{"compound": "theta-Al2O3", "space_group": "C2/m", "system": "Hf on Al's site next to Hf on Al's site, charge +1, spin 1/2, on the Al site with 6 O at a mean 1.93 Å and the Al site with 6 O at a mean 1.93 Å, about Cs symmetry, nucleus: Al with 6 O at 1.83 to 2.05 Å, 3.15 Å from the atom with the most spin", "method": "r2SCAN on HSE06 geometries", "remark": "the isotropic part lacks core polarization", "isotropic ²⁷Al HFCC [MHz]": 8.79, "²⁷Al anisotropic hyperfine constant b (A∥ = a + 2b) [MHz]": 0.50}
{"compound": "AlN (aluminium nitride)", "system": "Zr_Al-Ca_Al complex, charge -1, spin 1/2, about Cs symmetry, nucleus: Al with 4 N at 1.87 to 1.92 Å, 3.0 Å from the atom with the most spin", "method": "DD-PBE0 on HSE06 geometries", "remark": "the isotropic part lacks core polarization", "isotropic ²⁷Al HFCC [MHz]": 33.7, "²⁷Al anisotropic hyperfine constant b (A∥ = a + 2b) [MHz]": 0.60}
{"compound": "3C-carborundum", "space_group": "#216", "system": "C_Si-Al_Si complex, 3C polytype, charge 0, spin 1/2, about Cs symmetry, nucleus: Al with 4 C at 1.95 to 2.19 Å, part of the defect, 2.19 Å from the atom with the most spin", "method": "DFT-HSE06", "remark": "the isotropic part lacks core polarization", "isotropic ²⁷Al HFCC [MHz]": -44.4, "²⁷Al anisotropic hyperfine constant b (A∥ = a + 2b) [MHz]": 13.0}
{"compound": "cubic diamond (carbon)", "system": "V_C-Al_C complex, charge 0, spin 1/2, about Cs symmetry, nucleus: Al with 6 C at 1.98 to 2.06 Å, part of the defect, 2.06 Å from the atom with the most spin", "method": "r2SCAN on HSE06 geometries", "remark": "the isotropic part lacks core polarization", "isotropic ²⁷Al HFCC [MHz]": -66.9, "²⁷Al anisotropic hyperfine constant b (A∥ = a + 2b) [MHz]": 1.06}